| Compound | Case | Method | Remark | Reaction energy from isolated reactants to isolated products [eV] |
|---|---|---|---|---|
| Si dangling bond back-bonded to three Si atoms near the HfO₂/Si(001) interface | 0.7 Å into the Si from interface 2, the lower (001) face of Si against HfO2, total charge 0, reaction: Si• + H2 → Si-H + H | RPBE | one path at one site in one model; the same calculation in HSE06 missed its lab check | 1.37 |
| undercoordinated As with two Ga neighbours and one As neighbour near the Al2O3/GaAs(001) interface with an As-terminated GaAs | 1.2 Å into the GaAs from interface 1, the upper As-terminated (001) face of GaAs against Al2O3, total charge 0, reaction: As• + HF → As-F + H | HSE | one path at one site in one model; the dangling bond's spin starts on another atom; an end point may not be fully relaxed; not checked against measurements | 1.36 |
| a Si dangling bond (backed by two Si and one Ge) near the interface of SiO2 on Si0.5Ge0.5(001) strained to Si | 0.8 Å into the Si0.5Ge0.5 from interface 2, total charge 0, reaction: Si• + HCl → Si-Cl + H | LC-ωPBE | one path at one site in one model; not checked against measurements | 1.10 |